Calculations on the gas-phase reaction NbF5(NMe3) → NbF5 + NMe3 with ωB97M(2)//PBE0-D3(BJ) (remark: not checked against measurements) yield a ΔH_diss(298 K) of the bond of 132.4 kJ/mol.
Calculations on a Zr-for-Al substitution in B3 AlP (defect charge of +1) with DFT-HSE06 (remark: from a small supercell, whose images affect the defect strongly) yield an interatomic separation r(Zr-P) for the 4 P atoms closest to Zr of 2.51 Å and a stretching force constant between zirconium and each of its 4 nearest phosphorus atoms of 9.1 eV/Å².